amorphous InGaZnO4, In atom (bonded to 5 O; 3.31 Å from the defect) at interstitial H (charge +1; as a hydroxyl; nearest metals Zn at 2.4 Å, Zn at 2.5 Å, Zn at 2.6 Å, In at 2.7 Å and Zn at 2.9 Å) by HSE06 on r2SCAN geometries (remark: such values missed their lab check, which had only other elements; a learned potential made the glass; includes a lasting rearrangement of the glass) => ¹¹⁵In C_Q 188 MHz